Calculated properties

Crystal & Symmetry & Method & Remark & Energy of mixing from MgGa5O8 and MgIn5O8 in the F-43m structure [meV/atom] \\
\hline
MgIn₃Ga₂O₈ & Imm2, orthorhombic & HSE06 & doubtful: it includes the strain energy of another functional's geometry & 16.90 \\